| crystal | method | remark | thermochemical onset at 0 K [eV] |
|---|---|---|---|
| gas-phase EI fragmentation WOS₂ + e⁻ → [WOS]⁺ + S + 2e⁻ | ωB97M-V//ωB97X-D3(BJ) | not checked against measurements | 12.91 |
| gas-phase dissociative ionization e⁻ + Ru(allyl)I(CO) → RuI(CO)⁺ + allyl + 2 e⁻ | PBE0-D3(BJ)//ωB97X-D3(BJ) | not checked against measurements | 11.31 |